Calculated properties

Nb4N3 (I4/mmm), V_N–F complex, lowest-energy N site, F with 6 Nb neighbours, incl. vacancy formation energy, F from HF with H2 as by-product, μ(N) from elemental N by DFT-r2SCAN (remark: not checked against measurements) => heat of solution without zero-point correction 3.18 eV, dissolution energy including zero-point vibrational energy 3.11 eV
extra Sn atom in methyl-doped organosilicate glass (SiCOH) at one CH3 to three Si, charge +2, Fermi level at the gap centre, ⟨lowest-energy site⟩ averaged over the simulation cells by r2SCAN+rVV10 on r2SCAN geometries (remark: not checked against measurements; the glass is a bond-switching model) => incorporation energy with respect to bulk Sn 3.35 eV, solution energy relative to an isolated Sn atom -0.04 eV
rhodium aluminide (Pm-3m), Pd at the Rh position (PdRh) by optB86b-vdW on r2SCAN geometries (remark: not checked against measurements) => Pd impurity formation energy, referenced to bulk Pd and bulk Rh 0.73 eV
an extra Y atom in fluorosilicate glass (SiOF) with 7% F, charge +2, Fermi level at mid-gap, mean over cells' lowest sites by PBEsol on r2SCAN geometries (remark: not checked against measurements; the glass is a bond-switching model) => incorporation energy with respect to bulk Y 0.52 eV, solution energy relative to an isolated Y atom -4.09 eV
tungsten carbide (P-6m2), interstitial F (F_{i}), lowest-energy site, F coordinated by 3 W and 6 C, F from HF with H2 as by-product by RPBE on rescaled r2SCAN geometries (remark: not checked against measurements) => heat of solution without zero-point correction 5.74 eV, solution energy with zero-point vibrational energy (ZPVE) evaluated at the r2SCAN level 5.76 eV
purple plague (Fm-3m), Co at the Al position (CoAl) by PBEsol on r2SCAN geometries (remark: not checked against measurements) => Co impurity formation energy, referenced to bulk Co and bulk Al 1.82 eV
trimolybdenum silicide (Pm-3n), Ga at the Mo position (GaMo), Δμi ≤ 0 and vacancy E_f ≥ 0 as the only bounds on the rich limits, no limits from other compounds by optB86b-vdW on r2SCAN geometries (remark: not checked against measurements) => Ga impurity formation energy in the Mo-rich limit, referenced to bulk Ga 1.76 eV, Ga impurity formation energy in the Si-rich limit, referenced to bulk Ga 1.36 eV
Ta5N6 (P6_3/mcm), Zr at the Ta position (ZrTa), lowest-energy inequivalent site by PBEsol on r2SCAN geometries (remark: not checked against measurements) => Zr impurity formation energy, referenced to bulk Zr and bulk Ta -1.59 eV
interstitial Ni atom in a-SiOₓ (x = 1.75), charge +2, Fermi level at the gap centre, ⟨lowest-energy site⟩ averaged over the simulation cells by r2SCAN+rVV10 on r2SCAN geometries (remark: not checked against measurements; the glass is a bond-switching model) => incorporation energy with respect to bulk Ni 5.33 eV, solution energy relative to an isolated Ni atom 0.49 eV
Y2O3 (amorphous), one triplet O2 molecule, lowest-energy site in one cell, centered 2.32 Å from the nearest atom of the pristine glass, shortest O–O contact 2.40 Å by r2SCAN on r2SCAN+rVV10 geometries (remark: not checked against measurements; a learned potential made the glass; bonds of the glass change; the search can miss sites where the gas takes an electron or reacts; the gas is partly an ion, which semilocal DFT favours; some of the gas's spin passes to the glass) => incorporation energy relative to the isolated gas species (negative if bound) 0.90 eV
trinickel silicide (Pm-3m), Bi at the Ni position (BiNi), Δμi ≤ 0 and vacancy E_f ≥ 0 as the only bounds on the rich limits, no limits from other compounds by DFT-r2SCAN (remark: not checked against measurements) => Bi impurity formation energy in the Ni-rich limit, referenced to bulk Bi 4.36 eV, Bi impurity formation energy in the Si-rich limit, referenced to bulk Bi 3.78 eV
interstitially incorporated Re in amorphous NbN, atom relaxed after insertion at the largest voids, unweighted mean over sites by DFT-r2SCAN (remark: not checked against measurements; a learned potential made the glass; the glass settled further at some sites) => incorporation energy with respect to bulk Re 1.44 eV
diniobium nitride (P-31m), Mn at the N position (MnN), lowest-energy inequivalent site, rich limits bounded by the elemental phases or spontaneous vacancy formation, competing compounds not considered by optB86b-vdW on r2SCAN geometries (remark: not checked against measurements) => Mn impurity formation energy in the Nb-rich limit, referenced to bulk Mn 3.23 eV, Mn impurity formation energy in the N-rich limit, referenced to bulk Mn 6.38 eV
Mo3Al (Pm-3n), Ti at the Mo position (TiMo), Δμi ≤ 0 and vacancy E_f ≥ 0 as the only bounds on the rich limits, no limits from other compounds by DFT-r2SCAN (remark: not checked against measurements) => Ti impurity formation energy in the Mo-rich limit, referenced to bulk Ti -0.42 eV, Ti impurity formation energy in the Al-rich limit, referenced to bulk Ti -0.77 eV
niobium nitride (P-6m2), Zn at the Nb position (ZnNb), Δμi ≤ 0 and vacancy E_f ≥ 0 as the only bounds on the rich limits, no limits from other compounds by optB86b-vdW on r2SCAN geometries (remark: not checked against measurements) => Zn impurity formation energy in the Nb-rich limit, referenced to bulk Zn 4.06 eV, Zn impurity formation energy in the N-rich limit, referenced to bulk Zn 1.39 eV
interstitially incorporated Re in amorphous W64B20N16, atom relaxed after insertion at the largest voids, unweighted mean over sites by PBEsol on r2SCAN geometries (remark: not checked against measurements; a learned potential made the glass) => incorporation energy with respect to bulk Re 0.65 eV